DFT results

Si on In's site with added H near the interface of amorphous HfO2 on amorphous In2O3, 3.1 Å into the amorphous In2O3 from interface 1
functional: DFT-HSE06
remark: one site in one model; the glass itself may hold the carrier; includes a wider rearrangement of the stack; this method missed its lab check
trap energy E$_T$ − E$_V$ for the +4/+2 transition, with respect to the a-In$_2$O$_3$ valence band: 1.43 eV